Calculated properties

[HSE06+D3(BJ)] ordered Mo₀.₂₅W₀.₇₅Te₂ in Pm: atomic volume = 23.5 Å³ per atom
[DFT-LDA] AlB₄P₃As₂ in R3m, P-site O (O_P) (site 1 of 3), 1 out of 12 (remark: doubtful: it includes the strain energy of another functional's geometry): substitutional energy = -0.66 eV
[MGGAC] EuCd₁₁ in I4₁/amd: average DOS within approximately ±0.4 eV of the Fermi level = 0.536 states/eV per atom, degree of spin polarisation around E_F = 58.77 %, maximum atom-resolved spin moment = 6.610 μB
[optB86b-vdW] MgPb2Se3 in P-3m1, (10-10) surface, 10.8 Å film: EA = 3.92 eV
[HSEsol] In₂S₂Se in R3̄m, two-dimensional crystal, 1-layer-thick film: calculated electronic band gap = 1.30 eV
[HSE12s] Ta2O5 in Pmmn: calculated largest spacing between adjacent energy levels near the Fermi level = 3.985 eV, calculated gap between the highest occupied and lowest unoccupied levels = 3.985 eV; vs experimental value: Ta2O5 (phase not stated): band gap = 4.0 eV (n-type)
[PET-OMat-S (machine-learned potential)] (101̄0)-oriented MnCuGa surface in P6̄2m, thickness t = 14.1 Å: surface energy γ = 1.30 J m⁻²
[r2SCAN+D3(BJ)] (010)-oriented InAlBSb₃ surface in Imm2, thickness t = 4.2 Å: EA = 3.89 eV